* BN (F-43m), C on B's site next to a vacancy of B, charge -2: DFT (r2SCAN) (remark: such values missed their lab check, which had only other elements) initial-state EB(defective) − EB(pristine) for B 1s, averaged over 2 atoms 2.1 Å from the defect center -1.33 eV, initial-state EB(defective) − EB(pristine) for B 1s, averaged over 2 atoms 2.2 Å from the defect center -1.56 eV, initial-state EB(defective) − EB(pristine) for B 1s, averaged over 4 atoms 3.3 Å from the defect center -1.80 eV, initial-state B 1s core-level binding energy shift relative to the pristine crystal for an atom 3.8 Å from the defect center -1.82 eV
* c-BAs, Sb dopant on a B site (Sb_B), defect charge of 0: DFT (r2SCAN) (remark: such values missed their lab check, which had only other elements) initial-state EB(defective) − EB(pristine) for B 1s, averaged over 3 atoms 3.3 Å from the defect center -0.07 eV, initial-state EB(defective) − EB(pristine) for B 1s, averaged over 6 atoms 3.5 Å from the defect center 0.15 eV, initial-state EB(defective) − EB(pristine) for B 1s, averaged over 3 atoms 3.7 Å from the defect center 0.18 eV